Computed values

Formula & Space group & System & Functional & Remark & Result \\
\hline
interstitial Co in amorphous ZnSnO3 & - & q = +2, ensemble mean over amorphous models, lowest-energy site in each & DFT (r2SCAN) & a learned potential made the glass; charge or spin leaves the guest in some cells & net Bader charge of Co 1.42 e; total magnetic moment 3 Bohr magnetons \\
Ru2Al3 & I4/mmm, no. 139 & vacancy-mediated cobalt diffusion, substituting for Ru, as a complex with a vacant Ru site & DFT (r2SCAN) & - & QTAIM charge of Co in the ground-state configuration -2.15 e; magnetic moment of Co in the lowest-energy state 0 Bohr magnetons; relaxation volume Ω_rel of the lowest-energy state -5.0 Å³; closest Co-Al contact in the lowest-energy structure 2.45 Å; closest Co-Ru contact in the lowest-energy structure 2.96 Å \\
an extra Co atom in amorphous SiO2 of low density & - & charge -1, mean over cells' lowest sites & DFT (r2SCAN) & the glass is a bond-switching model & net Bader charge of Co 0.35 e; total magnetic moment 2 Bohr magnetons \\
RhAl & Pm-3m, no. 221 & vacancy-mediated cobalt diffusion, substituting for Al, as a complex with a vacant Al site & DFT (r2SCAN) & - & Bader atomic charge of cobalt in the transition-state configuration 0.44 e; magnetic moment of Co at the transition state 2.05 Bohr magnetons; defect relaxation volume in the saddle-point configuration 0.8 Å³; d_min(Co-Rh) at the TS 2.35 Å \\
Ta5N6 & P63/mcm & Co on N's site & DFT (r2SCAN) & - & Co Bader charge -0.17 e; magnetic moment on the Co atom 0.59 Bohr magnetons; relaxation volume 2.4 Å³; shortest Co-N interatomic distance 2.26 Å; shortest Co-Ta interatomic distance 2.38 Å \\
Mo3Si & Pm-3n, no. 223 & Co_Si & DFT (r2SCAN) & - & Co Bader charge -0.39 e; magnetic moment on the Co atom 1.62 Bohr magnetons; relaxation volume -0.1 Å³; shortest Co-Mo interatomic distance 2.72 Å \\
IrSi & Pnma, no. 62 & Co_Ir & DFT (r2SCAN) & - & Co Bader charge -0.04 e; magnetic moment on the Co atom 1.02 Bohr magnetons; relaxation volume -3.7 Å³; shortest Co-Si interatomic distance 2.38 Å; shortest Co-Ir interatomic distance 2.76 Å \\